DFT results

diffusion of zinc along the Σ5 (210)[001] symmetrical tilt grain boundary in body-centered cubic molybdenum; RPBE (remark: the same calculation in r2SCAN missed its lab check); E(substitutional Zn) − E(most stable Zn state there) 0.00 eV; energy of the Zn–vacancy pair on the Mo lattice sites above the Zn ground-state configuration there 0.48 eV; ΔE_int for Zn (interstitial or interstitialcy, relative to the most stable Zn state there) 1.39 eV
amorphous Ga-Zn oxide (Ga:Zn = 1:1), O atom (bonded to 1 Ga and 2 Zn; 3.53 Å from the defect) at interstitial H (charge -1; as H on metal; nearest metals Zn at 1.6 Å, Zn at 1.8 Å, Ga at 3.1 Å, Ga at 3.2 Å and Zn at 3.3 Å); HSE06 on r2SCAN geometries (remark: such values missed their lab check; a learned potential made the glass; usually not the lowest form at this charge); NQCC C_Q for ¹⁷O 5.13 MHz
Ge–O bond cleavage in Ge(OH)3-OSiH3 (a cluster model of SiGe oxide) by aqueous HF2⁻, plus 6 explicit H2O, etchant conc. 1 M, proceeding associatively; ωB97M-V/SMD//B3LYP-D4 (remark: this method missed its lab check); electronic energy ΔE of the prereaction complex referenced to the free reactants -48.5 kJ/mol; electronic energy of transition state 1 (germanium–fluorine bond formation) referenced to the infinitely separated reactants -37.6 kJ/mol; electronic energy of the adduct intermediate relative to the separated reactants -60.2 kJ/mol; E_elec(TS2, Ge–O breaking and H transfer) − E_elec(separated reactants) -28.4 kJ/mol; electronic energy of the product complex relative to the isolated reactants -74.9 kJ/mol
in-plane diffusion of B in the Σ = 7 (321)[-111] symmetric tilt grain boundary of Ir (fcc); DFT-r2SCAN (remark: this method missed its lab check); E_seg relative to the most stable bulk Ir site (negative = bound) -1.63 eV
bare (10-10)-oriented GaN substrate, etch step PF3(g) → F (on 1 Ga) + PF2 (on 1 Ga and 1 N), with the surface's Ga-N formed, and Ga-N parted (PF3 breaking its P-F bond), in-plane cell area of 0.99 nm²; r2SCAN+rVV10; zero-point term in the energy of reaction, referenced to the separated reactants 0.04 eV
amorphous InZnO_x (In/Zn = 2/1), O atom (bonded to 3 In and 1 Zn at 2.01 to 2.30 Å), sample 4, generated by quenching, no defect introduced; r2SCAN with semicore states (remark: such values missed their lab check; a learned potential made the glass); NQCC C_Q for ¹⁷O 3.06 MHz
IrAl3 in P63/mmc, no. 194, free-standing 0.85 nm thick (11-20) film, 4-layer slab at 300 K, current in the [1-100] direction; DFT-r2SCAN (remark: not checked against measurements); width-normalized ballistic conductance at ΔEF = -0.2 eV 5.67 G₀/nm; width-normalized ballistic conductance at ΔEF = -0.1 eV 5.48 G₀/nm; width-normalized ballistic conductance at ΔEF = +0.1 eV 4.55 G₀/nm; width-normalized ballistic conductance at ΔEF = +0.2 eV 4.66 G₀/nm
AlN(0001) with 75% F coverage relative to the top-layer Al sites, surface Al atom (bonded to 3 N and F; 1.8 Å below the adsorbate-free surface's top heavy atom; one of 2 alike) beside intact adsorbed MeOH, coverage 1.00 × 10¹⁴ cm⁻²; PBEsol ΔSCF on r2SCAN+rVV10 geometries (remark: its lab check passed, but had no case like this; the slab has an unscreened polarization field; the slab's own field lowers the top's lines by roughly 0.55 eV against the substrate's; its calibration, in a metal, may not carry over; a bond of the surface opens); binding energy Eb of the aluminum 2p3/2 level with respect to the vacuum level of the surface without adsorbates (calibrated to one measured line) 80.83 eV
dissociation of adsorbed CH2CO into adsorbed CH2C and O on Ni/Si-terminated NiSi(010) (b < a < c setting); rev-vdW-DF2; length of the breaking C-O bond in the transition state 1.86 Å; imaginary frequency of the transition state (magnitude, rigid slab) 310 cm-1; q_ads(TS), net Bader charge -2.38 e; ZPE(TS) − ZPE(reactant state) -0.08 eV
amorphous 10:1:1 indium-gallium-zinc oxide, O atom (bonded to 4 In; 2.89 Å from the defect) at an O vacancy (charge 0; the missing O was bonded to 2 In and 1 Ga; nearest metals Ga at 1.5 Å, In at 1.6 Å, In at 2.3 Å, In at 3.2 Å and In at 3.5 Å); DFT-r2SCAN (remark: not checked against measurements; a learned potential made the glass; with the core hole its sign may differ); initial-state chemical shift of the O 1s binding energy from its mean in the defect-free film 0.54 eV; initial-state oxygen 1s core-electron binding energy minus that of the same atom without the defect 0.27 eV
amorphous InZnO_x (In/Zn = 1/3), Zn atom (with a share of the trapped electrons; neighbours O at 1.97, 2.04 and 2.36 Å; nearest metal Zn at 2.51 Å; 1.59 Å from the defect) at an O vacancy with one H 2.2 Å away (charge -1; as H on metal; the missing O was bonded to 1 In and 3 Zn; the metals nearest to the vacant site are Zn at 1.6 Å, In at 1.9 Å, Zn at 2.1 Å, Zn at 2.2 Å and Zn at 3.2 Å); r2SCAN ΔSCF (remark: not checked against measurements; a learned potential made the glass; the structure isn't a minimum in HSE06; it may ionize in a larger cell; metals trap two of the electrons, and in HSE06 such forms are almost never as stable as charge +1; without the cell's charged background, about 0.2 eV higher per unit of positive charge); XPS chemical shift ΔEb of the Zn 2p level relative to its mean in the defect-free film 0.25 eV
MoOCl4 on Si-terminated tetragonal MoSi2(112) with 16.9 preadsorbed Si atoms/nm², A = 1.24 nm²; rev-vdW-DF2 (remark: this method missed its lab check on clean surfaces; the surface itself rearranges; the layer rearranges into a lower form than its reference; it may split as it lands; the layer has a lower arrangement that the search missed); change in adsorbate binding energy from the clean surface (positive = weakened, negative = strengthened) 0.03 eV